bismuth scandium indium oxide Bi₁₇Sc₆InO₃₆ [P1, triclinic]; r²SCANh; cell volume per atom 15.9 Å3/atom
half-Heusler TiCoSb; DFT-r2SCAN; cell volume per atom 16.7 Å3/atom